formula, space group, method, remark, mixing energy relative to H2P2ZrO6 and H2As2ZrO6 in the P-3 structure [meV per atom]
trigonal H2AsPZrO6, P3, HISS, doubtful: it includes the strain energy of another functional's geometry, 1.787